DFT results

According to G₀W₀@r2SCAN, PdMg2Sr (Cmcm, no. 63) (start: r²SCAN) has a Z(E_F) from r2SCAN-based G0W0 of 0.70, a Fermi-level band narrowing in r2SCAN-based single-shot GW of 4 % and an occupied quasiparticle bandwidth from one-shot GW on r2SCAN of 6.17 eV.
According to G₀W₀@r2SCAN, barium bismuthate (BaBiO3) (Pm-3m, no. 221) (start: r²SCAN) has a Z(E_F) from r2SCAN-based G0W0 of 0.67, a Fermi-level band narrowing in r2SCAN-based single-shot GW of -7 % and an occupied quasiparticle bandwidth from one-shot GW on r2SCAN of 14.38 eV.